{"compound": "N-terminated Ta2N(−12−11)–Nb(110) interface", "method": "r2SCAN+rVV10", "work of separation (WoS) [J/m²]": 4.28, "effective work of adhesion min(W_sep, 2γ_metal) [J/m²]": 4.28, "equilibrium contact angle [°]": 43, "interfacial distance [angstrom]": 1.25}